Task: estimate the PET-OMat-S (machine-learned potential) result for cubic Co3IrMo12 (Fm-3).
Answer: polycrystalline transverse sound velocity 2.931 km s⁻¹ and θD from the mean sound velocity 399.6 K

Task: estimate the DFT-PBEsol result for trigonal CoCu2Ni3 (P3m1).
Answer: polycrystalline transverse sound velocity 3.123 km s⁻¹ and θD from the mean sound velocity 472.5 K

Task: estimate the DFT-PBEsol result for Ir2Co3Ag (P3m1).
Answer: polycrystalline transverse sound velocity 2.612 km s⁻¹ and θD from the mean sound velocity 370.7 K

Task: estimate the DFT-PBEsol result for orthorhombic CoMn5 (Cmmm) (remark: doubtful).
Answer: polycrystalline transverse sound velocity 3.946 km s⁻¹ and θD from the mean sound velocity 592.9 K